compound & space group & case & theory & remark & result \\
\hline
La2Ni4InSi3 & P-4m2 & - & r2SCAN & - & density of states within about 0.2 eV of the Fermi level 0.655 states/eV per atom \\
Ni2GeSi & Pmc21 & +1.6% uniaxial strain along [100] & WC & doubtful: the k-mesh, or the interpolation on it, may be too coarse & density of states within about 0.2 eV of the Fermi level 0.282 states/eV per atom \\
La2Ni3MnSi4 (lanthanum nickel manganese silicide) & P-4m2 & - & PBEsol & - & lowest optical phonon at the zone centre (negative if imaginary) 102.5 cm⁻¹ \\
HgCd3S4 (mercury cadmium sulfide) & R3m & - & PBEsol & - & mean electron effective mass 0.06 m_e \\
La2CrAlO6 (lanthanum chromium aluminum oxide) & P4/mmm & cell parameters taken from Ac2CrAlO6 & AM05 & - & theoretical band gap 0.5 eV \\
Pb2SSe & - & free-standing 2D crystal, +1.6% in-plane biaxial strain & HSEsol & - & theoretical band gap 1.9 eV \\
Rb4CdAs2 & R-3m & - & PET-OMAD-S+D3(BJ) (machine-learned potential) & without LO-TO splitting & highest zone-center phonon frequency 268 cm-1 \\
Sc4SbTe4 & C2/m & uniaxial strain ε = -2% along [001] & HISS & - & density of states within about 0.2 eV of the Fermi level 0.245 states/eV per atom; energy relative to the unstrained cell 2.318 meV/atom; uniaxial stress, positive in tension -1.367 GPa \\
Sc4C (scandium carbide) & Cmce & - & PBEsol & - & formation energy -0.2 eV/atom \\
Au2CdSiS3Se & Cm & - & PBEsol & without LO-TO splitting & highest zone-center phonon frequency 482 cm-1 \\
WCr2PtC & P4/mmm & - & HISS & - & net magnetic moment 0.0 μB/atom \\
Si2H7NS & Cc & (001) in-plane biaxial strain of +0.75% & TASK & - & mean electron effective mass 0.80 m_e \\
AgAuNiSb (silver gold nickel antimonide) & P3m1 & - & PET-OMat-S (machine-learned potential) & doubtful: the cell is unstable against strain in DFT & elastic constant C11 83.93 GPa; elastic constant C12 84.60 GPa; elastic constant C13 71.05 GPa; elastic constant C33 82.41 GPa; elastic constant C44 -88.05 GPa \\
SnS (tin sulfide) & Cmcm & cell parameters taken from ZnS & r²SCAN+rVV10 & - & density of states within about 0.2 eV of the Fermi level 0.378 states/eV per atom; mean Fermi velocity 5.572 10⁵ m/s \\
CsMg3CdP3 (cesium magnesium cadmium phosphide) & Pmm2 & - & EV93 & - & theoretical band gap 1.7 eV \\
C6H4BCl3N2Se & C2/m & at 3 GPa & LDA & doubtful & mean electron effective mass 2.60 m_e \\